Calculated properties

Formula & Case & Functional & Remark & E$_{seg}$ relative to a substitutional site in bulk Mo (negative if bound) [eV] \\
\hline
Au at the symmetric Σ7 [$\bar{1}$11] tilt grain boundary on the (321) plane in bcc Mo & Mo substitutional site, 2.3 Å off the boundary plane, 1 solute/0.93 nm² & r2SCAN & this method missed its lab check & -0.58 \\